crystal  symmetry  system  functional  remark  result
RbIrS2  R-3m  -  PET-MAD-S 1.6 (machine-learned potential)  -  lowest zone-centre optic mode frequency (negative when imaginary) 77.47 cm-1
CrSbF6  R-3  +1.5% shear strain between [1-100] and [0001]  r2SCAN  doubtful: it relaxed to a cell whose proportions differ from the given one's by over 8%  lowest zone-centre optic mode frequency (negative when imaginary) 112.6 cm-1
In4P2AsSb  P3m1  -  PBEsol  -  lowest zone-centre optic mode frequency (negative when imaginary) 29.33 cm-1
V₅Au intermetallic  No. 65  -  HSE06  -  lowest zone-centre optic mode frequency (negative when imaginary) 125.4 cm-1
Al₂Mg₂Te₄Se  No. 164  -1% uniaxial strain along [1-100]  vdW-DF2  -  lowest zone-centre optic mode frequency (negative when imaginary) -35.99 cm-1
AlCaAsO  No. 186  -  SevenNet-0 (machine-learned potential)  -  lowest zone-centre optic mode frequency (negative when imaginary) 61.63 cm-1
rubidium silver lead fluoride RbAgPbF₆  No. 149  -  SevenNet-0 (machine-learned potential)  -  lowest zone-centre optic mode frequency (negative when imaginary) 22.23 cm-1
NaAuSe  F-43m  -  PET-OMAD-S+D3(BJ) (machine-learned potential)  -  lowest zone-centre optic mode frequency (negative when imaginary) 40.10 cm-1
Ga3AlP2Sb2  Pmm2  -  HSE06  -  lowest zone-centre optic mode frequency (negative when imaginary) 56.91 cm-1
Sn₆STe₅  No. 164  at 1 GPa  SG4  -  lowest zone-centre optic mode frequency (negative when imaginary) 35.03 cm-1
AgYBaSSe₂  No. 63  -  r2SCAN  -  lowest zone-centre optic mode frequency (negative when imaginary) 53.09 cm-1; average lattice thermal conductivity at 300 K 2.117 W/(m·K); orientation-averaged phonon thermal conductivity at 300 K for isotopically pure material 2.131 W/(m·K)
MoPd5  Cmmm  -  PBEsol  -  lowest zone-centre optic mode frequency (negative when imaginary) 124.5 cm-1